Calculated properties

r2SCAN+rVV10 gives initially bare Rh(100), after adsorbing 7.0 O per nm² (1.15 nm² cell) (remark: from a provisional projection; its electronic state is in doubt) a back-bond strength as mean ICOHP before modification, Rh–Rh bonds that stay intact at surface Rh bonding to 1 added O of -1.33 eV and a mean ICOHP of the intact Rh–Rh back bonds after modification, for surface Rh bonded to 1 added O of -1.14 eV.